Formula	Space group	System	Method	Remark	Result
cubic Sc2O3	Ia-3	Al on Sc's site next to Zr on Sc's site, charge -1, on the Sc site with 6 O at 2.12 Å and the Sc site with 6 O at 2.08 to 2.16 Å, atom: Zr with 6 O at 2.06 to 2.35 Å, part of the defect	r2SCAN ΔSCF	such values missed their lab check, which had only other elements	core-level Zr 3d binding-energy shift (relative to Zr on Sc's site at charge +1) -1.97 eV; initial-state part of the Zr 3d shift (relative to Zr on Sc's site at charge +1) -1.22 eV; final-state (screening) part of the Zr 3d shift (relative to Zr on Sc's site at charge +1) -0.75 eV
ZrO₂ on Al₂O₃ (both amorphous)	-	Zr atom (bonded to 6 O at 2.04 to 2.24 Å; 3.6 Å from the defect's centre; 3.6 Å into the amorphous ZrO2 from the interface) at an O vacancy (charge 0; 4.2 Å into the amorphous ZrO2 from the interface) in a stack	r2SCAN ΔSCF on HSE06 geometries	atoms' shifts narrowly missed their lab check; one small model of the interface; includes a wider rearrangement of the stack	core-level Zr 3d binding-energy shift (relative to the mean line inside the amorphous ZrO2 without the defect) -0.67 eV
o-Hf₀.₅Zr₀.₅O₂(100)/a-SiO₂ heterostructure	-	Zr atom (bonded to 6 O at 2.07 to 2.59 Å; 2.0 Å from the defect's centre; 6.1 Å into the orthorhombic Hf0.5Zr0.5O2 from the interface) at an O vacancy (charge -2; 4.5 Å into the orthorhombic Hf0.5Zr0.5O2 from the interface) in a stack	r2SCAN ΔSCF on HSE06 geometries	atoms' shifts narrowly missed their lab check; one small model of the interface; the alloy is an ordered stand-in	core-level Zr 3d binding-energy shift (relative to the mean line inside the orthorhombic Hf0.5Zr0.5O2 without the defect) -2.25 eV
monoclinic ZrO2(010) between TiN(001) electrodes with 5.5 more O per nm²	-	Zr atom (bonded to 6 O at 2.04 to 2.26 Å and 1 F at 2.21 Å; bonded to the added F; 3.4 Å into the monoclinic ZrO2(010) from the electrode's outer plane) at interstitial F (2.1 Å into the monoclinic ZrO2(010) from the electrode's outer plane) in a stack	PBEsol ΔSCF on r2SCAN geometries	atoms' shifts narrowly missed their lab check; one small model of the interface; includes a wider rearrangement of the stack; a final state screened by an electron from the metal, up to 1 eV under the poorly screened one; the shift's zero is unsure by a few tenths of an eV	core-level Zr 3d binding-energy shift (relative to the mean line 3 to 5.5 Å from the metal in the monoclinic ZrO2(010) without the defect) -0.19 eV; initial-state part of the Zr 3d shift (relative to the mean line 3 to 5.5 Å from the metal in the monoclinic ZrO2(010) without the defect) -0.13 eV; final-state (screening) part of the Zr 3d shift (relative to the mean line 3 to 5.5 Å from the metal in the monoclinic ZrO2(010) without the defect) -0.06 eV
orthorhombic Hf₀.₅Zr₀.₅O₂ sandwiched between W(001) electrodes	-	Zr atom (bonded to 6 O at 2.07 to 2.53 Å and 1 H at 2.31 Å; bonded to the added H; 2.5 Å into the orthorhombic Hf0.5Zr0.5O2 from the electrode's outer plane that the polarization points away from) at interstitial H (1.5 Å into the orthorhombic Hf0.5Zr0.5O2 from the electrode's outer plane that the polarization points away from) in a stack	LAK ΔSCF on r2SCAN geometries	atoms' shifts narrowly missed their lab check; one small model of the interface; without the defect, a final state screened by an electron from the metal, up to 1 eV under the poorly screened one; a final state screened by an electron from the metal, up to 1 eV under the poorly screened one	core-level Zr 3d binding-energy shift (relative to the same atom without the defect) 0.25 eV
o-Hf₀.₅Zr₀.₅O₂(100)/a-Al₂O₃ heterostructure	-	Zr atom (bonded to 6 O at 2.01 to 2.24 Å; 2.4 Å from the defect's centre; 1.5 Å into the orthorhombic Hf0.5Zr0.5O2 from the interface) at an O vacancy (charge +2; at the interface) in a stack	HSE06 ΔSCF	atoms' shifts narrowly missed their lab check; one small model of the interface; the alloy is an ordered stand-in	core-level Zr 3d binding-energy shift (relative to the same atom without the defect) 0.15 eV
monoclinic zirconia	#14	Oᵢ-Ti_Zr associate, charge 0, atom: Zr with 8 O at 2.08 to 2.29 Å, 2.2 Å from the defect	HSE06 ΔSCF on r2SCAN geometries	such values missed their lab check, which had only other elements	core-level Zr 3d binding-energy shift (relative to the perfect crystal) 0.17 eV
Hf₀.₅Zr₀.₅O₂/SiO₂/(001) Si heterostructure	-	Zr atom (bonded to 6 O at 2.03 to 2.28 Å and 1 H at 2.05 Å; bonded to the added H; 5.0 Å into the amorphous Hf0.5Zr0.5O2 from the SiO2/Hf0.5Zr0.5O2 interface nearest the channel's upper face) at interstitial H (charge -1; 4.7 Å into the amorphous Hf0.5Zr0.5O2 from the SiO2/Hf0.5Zr0.5O2 interface nearest the channel's lower face) in a stack	r2SCAN ΔSCF on HSE06 geometries	atoms' shifts narrowly missed their lab check; one small model of the interface; a final state kept from drawing electrons into an empty level	core-level Zr 3d binding-energy shift (relative to the mean line inside the amorphous Hf0.5Zr0.5O2 without the defect) -0.40 eV
hexagonal La2O3	P-3m1	Zr on La's site next to interstitial H, charge 0, on the O site with 4 La at 2.37 to 2.45 Å, atom: Zr with 6 O at 2.10 to 2.20 Å, part of the defect	PBEsol ΔSCF on r2SCAN geometries	such values missed their lab check, which had only other elements	core-level Zr 3d binding-energy shift (relative to Zr on La's site at charge +1) -0.18 eV
cubic yttrium oxide	-	Hᵢ-Zr_Y associate, charge 0, on the Y site with 6 O at 2.28 Å, atom: Zr with 6 O at 2.07 to 2.15 Å, part of the defect	PBEsol ΔSCF on r2SCAN geometries	such values missed their lab check, which had only other elements	core-level Zr 3d binding-energy shift (relative to Zr on Y's site at charge +1) -0.26 eV
alpha-quartz silica	#154	Zr_Si-S_O associate, charge +2, atom: Zr with 6 O at 1.89 to 2.49 Å and 1 S at 3.02 Å, part of the defect	r2SCAN ΔSCF	such values missed their lab check, which had only other elements	core-level Zr 3d binding-energy shift (relative to Zr on Si's site at charge 0) 2.86 eV; initial-state part of the Zr 3d shift (relative to Zr on Si's site at charge 0) 3.26 eV; final-state (screening) part of the Zr 3d shift (relative to Zr on Si's site at charge 0) -0.40 eV
orthorhombic-phase Hf₀.₅Zr₀.₅O₂ with TiN(111) top and bottom electrodes	-	Zr atom (bonded to 7 O at 2.02 to 2.41 Å; 4.0 Å from the defect's centre; 2.7 Å into the orthorhombic Hf0.5Zr0.5O2 from the electrode's outer plane that the polarization points towards) at Cl on O's site (1.6 Å into the orthorhombic Hf0.5Zr0.5O2 from the electrode's outer plane that the polarization points towards) in a stack	LAK ΔSCF on r2SCAN geometries	atoms' shifts narrowly missed their lab check; one small model of the interface; includes a wider rearrangement of the stack; atoms move off their sites; the stack's own moments are left out; without the defect, a final state screened by an electron from the metal, up to 1 eV under the poorly screened one; a final state screened by an electron from the metal, up to 1 eV under the poorly screened one	core-level Zr 3d binding-energy shift (relative to the same atom without the defect) -0.02 eV